Calculated properties

Cr$_6$C$_5$ in #12 was studied in r2SCAN, where its ΔH$_f$ equals 0.07 eV atom⁻¹. Within PBEsol, Mg5Ag6Cd in Immm is found to have a ΔH$_f$ of -0.23 eV atom⁻¹. Li$_7$Nb in #225 was studied in PBEsol, where its ΔH$_f$ equals 0.45 eV atom⁻¹. Within PBEsol+D3(BJ), Zn$_2$CdMg$_2$Te$_5$ in #119 (remark: doubtful: it includes the strain energy of another functional's geometry) is found to have a ΔH$_f$ of -0.39 eV atom⁻¹. Within rev-vdW-DF2, BaB$_2$O$_3$F$_2$ in #157 is found to have a ΔH$_f$ of -3.13 eV atom⁻¹. BiLi$_3$ in #194 was studied in mBEEF (remark: doubtful: it includes the strain energy of another functional's geometry), where its ΔH$_f$ equals -0.58 eV atom⁻¹. When BiLi3 (Fm-3m) is measured, the formation enthalpy is -232.3 kJ/mol. Within PET-OMat-S (machine-learned potential), W$_3$Nb$_2$S$_2$Se$_8$ in #156 (remark: doubtful: it includes the strain energy of another functional's geometry) is found to have a ΔH$_f$ of -0.52 eV atom⁻¹. Within HSE06, SrCaNI in P-3m1 (P3m1 order with 50% unlike pairs) is found to have a ΔH$_f$ of -1.22 eV atom⁻¹. C10H8Br2Cl2Sb2Pt in P-1 was studied in rVV10, where its ΔH$_f$ equals -0.01 eV atom⁻¹. Ti5Co in P4/mmm was studied in r2SCAN (remark: doubtful: it includes the strain energy of another functional's geometry), where its ΔH$_f$ equals -0.09 eV atom⁻¹. Within PBEsol, Ti$_{13}$Ba$_2$O$_{22}$ in #64 is found to have a ΔH$_f$ of -3.09 eV atom⁻¹. Fe$_2$TiScC in #123 was studied in HSE06 (remark: doubtful: it includes the strain energy of another functional's geometry), where its ΔH$_f$ equals 0.41 eV atom⁻¹. HgMgNa$_2$F$_6$ in #146 was studied in LDA (remark: doubtful: it includes the strain energy of another functional's geometry), where its ΔH$_f$ equals -2.88 eV atom⁻¹. Within SevenNet-0 (machine-learned potential), Na$_2$Ge$_4$O$_9$ in #29 is found to have a ΔH$_f$ of -1.73 eV atom⁻¹. Within vdW-DF2, ZrMgSe$_2$ in #194 is found to have a ΔH$_f$ of -1.21 eV atom⁻¹. Al$_4$Ni$_2$RhIr in #166 was studied in PBEsol, where its ΔH$_f$ equals -0.80 eV atom⁻¹. Sc$_2$B$_3$N$_5$ in #119 was studied in AM05 (remark: doubtful: it includes the strain energy of another functional's geometry), where its ΔH$_f$ equals -1.10 eV atom⁻¹. Within HSE06, Al$_3$Cu$_2$Pd in #123 (remark: doubtful: it includes the strain energy of another functional's geometry) is found to have a ΔH$_f$ of -0.49 eV atom⁻¹. Within RPA@r²SCAN, Pt$_7$Ge in #225 is found to have a ΔH$_f$ of -0.15 eV atom⁻¹. Within r²SCAN+D3(BJ), RuCl2F6 in R-3 (remark: doubtful) is found to have a ΔH$_f$ of -1.43 eV atom⁻¹. Within rev-vdW-DF2, TiZr$_2$Te$_6$ in #12 is found to have a ΔH$_f$ of -0.83 eV atom⁻¹. Within MACE-MPA-0 (machine-learned potential), Fe5Co2 in C2/m is found to have a ΔH$_f$ of -0.02 eV atom⁻¹. Within RPA@r²SCAN, LiHfRhGe in F-43m (remark: doubtful: it includes the strain energy of another functional's geometry) is found to have a ΔH$_f$ of -0.74 eV atom⁻¹. Within AM05, GaRhHf in #189 is found to have a ΔH$_f$ of -0.84 eV atom⁻¹.